{"compound": "pre-reaction complex of the gas-phase protolysis Sc(CH3O)2Cl + CH3OH → Sc(CH3O)3 + HCl", "system": "singlet", "method": "PBE0-D3(BJ)//ωB97X-D3(BJ)", "remark": "not checked against measurements", "enthalpy at 298 K relative to the separated reactants [kJ/mol]": -104.2}